Calculated properties

According to PET-OMat-S (machine-learned potential), a sheet of VOCl (+4.8% biaxial strain in its plane) has an energy relative to the unstrained structure of 41.54 meV atom⁻¹ and an average in-plane stress σ_2D (+ tensile, − compressive) of 6.087 N/m. At the mBEEF level, CaMgPd2Si2 (P-3m1) shows a density of states within about 0.2 eV of the Fermi energy of 0.384 states/eV per atom. According to optB88-vdW, NbZrSTe3 (P3m1) has a density of states within about 0.2 eV of the Fermi energy of 0.751 states/eV per atom. According to vdW-DF-C09, RuPt2Ni2Ga5 (P4mm) (at 4 GPa) has a calculated band gap E_g of 0.00 eV.